| crystal | symmetry | case | method | remark | result |
|---|---|---|---|---|---|
| CuSiO3 | Pmma | calcium-for-copper substitution, 1 in every 8 substituted | GGA-PBEsol | not the ground state | total spin magnetic moment of the cell 7 μ_B; largest on-site spin moment 0.695 μ_B |
| PuPt5 | F-43m | gold-for-platinum substitution (6-fold site), 1 in every 20 substituted | r²SCAN | not the ground state; doubtful | total spin magnetic moment of the cell 16.76 μ_B |
| Hf2NbMn8Al | P3m1 | scandium-for-hafnium substitution (next to 3 Al, 12 Mn and 1 Nb), 1 in every 6 substituted | GGA-PBEsol | doubtful | total spin magnetic moment of the cell 2.367 μ_B |
| LuGaB2O5N | P1 | dopants far apart | vdW-DF-C09 | - | total spin magnetic moment of the cell 2 μ_B; largest on-site spin moment 0.685 μ_B |
| In4Al3P5Sb2 | Cm | neutral In vacancy (site 3 of 4), 42-atom cell | r2SCAN+D3(BJ) | doubtful | total spin magnetic moment of the cell 0.963 μ_B |
| Sr3Al2MoO9 | P-3m1 | neutral oxygen vacancy defect (next to 1 Al and 1 Mo), supercell size: 45 atoms | GGA-PBEsol | - | total spin magnetic moment of the cell 2 μ_B; largest on-site spin moment 0.374 μ_B |
| rutile SnO2 | P42/mnm | Zn substituting for Sn, 1 in 8 | MVS | - | total spin magnetic moment of the cell 1.942 μ_B; largest on-site spin moment 0.242 μ_B |
| Co2Pt5Ni5 | C2/m | neutral N interstitial, 36-atom cell | r²SCAN | doubtful | total spin magnetic moment of the cell 29.19 μ_B |
| Ra2ZnTeO6 | Fm-3m | copper-for-zinc substitution, 1 in every 4 substituted | r²SCAN | - | total spin magnetic moment of the cell 1 μ_B; largest on-site spin moment 0.619 μ_B |
| SrMnF5 | C2/c | O substituting for F (site 1 of 3), 1 in 20 | r²SCAN | not the ground state | total spin magnetic moment of the cell 15 μ_B; largest on-site spin moment 3.403 μ_B |
| K2CaCdSb2 | P-4m2 | tin-for-antimony substitution, 1 in every 8 substituted | r²SCAN | - | total spin magnetic moment of the cell 1 μ_B; largest on-site spin moment 0.362 μ_B |
| wadsleyite (Mg2SiO4) | - | chromium-for-silicon substitution, 1 in every 4 substituted | r²SCAN | - | total spin magnetic moment of the cell 1.999 μ_B |
| AlSeO4F | P-1 | neutral aluminum vacancy defect (site 1 of 2), supercell size: 28 atoms | r2SCAN+D3(BJ) | - | total spin magnetic moment of the cell 3 μ_B; largest on-site spin moment 0.525 μ_B |
| YPb2SbO6 | C2/m | neutral Y-on-Sb antisite, 40-atom cell | LDA | doubtful: the moment doesn't fit the electron count, so bands are partly filled on this k-mesh | total spin magnetic moment of the cell 1.51 μ_B; largest on-site spin moment 0.183 μ_B |
| BiSb3Se4Te2 | - | As substituting for Te (next to 1 Bi and 5 Sb) in a sheet, 1 in 4 | HSE06 | doubtful | total spin magnetic moment of the cell 0.500 μ_B; largest on-site spin moment 0.079 μ_B |
| CsH2SI | P21/m | tellurium-for-iodine substitution, 1 in every 6 substituted | r²SCAN | - | total spin magnetic moment of the cell 1.002 μ_B; largest on-site spin moment 0.458 μ_B |